First-principles data

Crystal	Space group	Theory	Remark	Excess enthalpy over a mechanical mixture of P$\bar{1}$ Al$_2$Si$_4$O$_{11}$ and P$\bar{1}$ Al$_2$Sn$_4$O$_{11}$ [meV per atom]
triclinic SnAl$_2$Si$_3$O$_{11}$	P1	r2SCAN+D3(BJ)	doubtful: the cell and its end members may not have kept one structure	55.36